DFT results

Cu2MgHfO4 (P2/m) | HSE06 | calculated minimum direct band gap: 3.40 eV
SrIrO<sub>3</sub> (No. 63) | r2SCAN | heat of formation: -1.85 eV/atom
Li2CaSi4S4 (P-3m1) | r²SCAN+rVV10 | bulk modulus B: 60 GPa
PaCoGe (No. 62) | r2SCAN | heat of formation: -0.56 eV/atom